Computed values

| formula | space group | case | method | remark | result |
|---|---|---|---|---|---|
| Co1 Pd1 Sn2 | P-3m1 | - | vdW-DF | without LO-TO splitting | highest optical phonon frequency at Γ 186 1/cm |
| Al2 Ca1 S4 | I422 | - | DFT (PBEsol) | - | static relative permittivity 12.3 |
| In2 N1 Zr6 | P4/mmm | ε_[110] = +0.5%, uniaxial | r2SCAN meta-GGA | - | unit-cell edge length a 4.501 Å; unit-cell edge length c 8.969 Å; mass density 7.230 g cm⁻³; mean nearest-neighbour (NN) spacing 2.663 Å; d_min(Zr–first shell) 2.250 Å; distance from Zr to its farthest first-shell neighbor 3.192 Å |
| As1 S3 Y3 | Cm | using the In3AsS3 cell parameters | DFT (PBEsol) | - | strong-absorption onset (α = 10 μm⁻¹) 1.756 eV; reflectance (589 nm) 28.37 %; optical constant n at 589 nm 3.162; k (589 nm) 0.579; optical constant n at 193 nm 1.571; k (193 nm) 1.711 |
| HfZr2SiC4 | P3m1 | at 5 GPa | TASK | doubtful | m_h* (harmonic average over directions) 1.031 m_0 |
| Al1 Co1 Ti2 | I4/mmm | - | r2SCAN meta-GGA | - | volume 14.6 Å³/atom |
| Cr3 Ge2 V3 | R32 | -0.8% biaxial strain parallel to (0001) | PET-OMat-S (machine-learned potential) | - | E(ε) − E(0) 1.959 meV atom⁻¹; mean biaxial stress (tension positive) -3.141 GPa |
| C18H16S2 | P21/c | under an applied pressure of 4.5 GPa | SCC-DFTB+LJ (tight binding) | doubtful | m_h* (harmonic average over directions) 3.002 m_0 |
| CdHgS2 | Cm | - | DFT (PBEsol) | - | volume 25.0 Å³/atom |
| As4Te5 | P21/m | at 1.5 GPa | rev-vdW-DF2 | - | volume 29.8 Å³/atom |
| Mg1 Pt4 Sc1 Si2 | Amm2 | - | DFT (PBEsol) | - | ΔE_f -0.98 eV atom⁻¹ |
| Hg4 Mg1 Te6 Zn1 | Cm | - | WC | doubtful: it includes the strain energy of another functional's geometry | ΔE_f -0.26 eV atom⁻¹ |